r2SCAN meta-GGA gives Ga3InRh4Sr2 (No. 115) a unscreened plasma energy of free electrons of 3.43 eV, a least unscreened plasma energy over polarisations of 2.44 eV, a lowest plasmon of 12.45 eV, a plasmonic quality −ε1/ε2 at 633 nm of 0.41, a sunlight absorbed by an opaque piece of 37 % and a daylight through a 10 nm film of 29 %.
r²SCAN+rVV10 gives V3(P2S6)2 (C2) a nearest neighbours (P–S) of 2.01 Å and a nearest neighbours (V–S) of 2.35 Å.
r2SCAN meta-GGA gives Ba2MgIn3 (Fmmm) an interband ε2 (0.5 eV) of 67, an interband ε2 (0.75 eV) of 30, an interband ε2 (1 eV) of 25, an interband ε2 (1.25 eV) of 26, an interband ε2 (1.5 eV) of 26 and an interband ε2 (2 eV) of 12.
r²SCAN+U shifted to the HSE06 gap predicts that Cr2P5O15 (No. 13) has a refractive index at 589 nm (along b) of 1.41, a refractive index at 589 nm (at 24° from a) of 1.65 and a refractive index at 589 nm (at 41° from c) of 1.67.